Simulation summary

## S substituting for Si at the coincidence interface of C54 TiSi2(001) with two sheets of graphene, substituting on the most open Si site, one solute atom per 0.59 nm², matched at 1:4 surface cells, rotated by 0.1°, graphene strained by -2.8% and -3.4%, with a the shortest axis and c the longest
r2SCAN+rVV10 results
remark: not checked against measurements; an idealized interface, with no sites tried inside the graphene
energy of the segregated solute minus that of the solute on a substitutional site in bulk TiSi₂: -1.66 eV

## TiSi₂ (Strukturbericht C54), (011) twin boundary, Zn on Si site, on the Si site 2.0 Å from the boundary plane, 1 solute atom per 1.13 nm², a < b < c setting
r²SCAN results
remark: not checked against measurements
energy of the segregated solute minus that of the solute on a substitutional site in bulk TiSi₂: -0.08 eV